First-principles data

- 62.6Al2O3–24.4HfO2–13ZrO2 glass (mol%): r2SCAN (remark: a learned potential made the glass) dielectric constant κ (static) 11.657
- amorphous In12Te88: r2SCAN (remark: a learned potential made the glass) dielectric constant κ (static) 43.618
- Si0.9Al0.1O0.482N0.979 glass: r2SCAN (remark: a learned potential made the glass) dielectric constant κ (static) 7.583
- Si65H14N11O10 glass (2.040 g/cc): r2SCAN (remark: a learned potential made the glass) dielectric constant κ (static) 10.791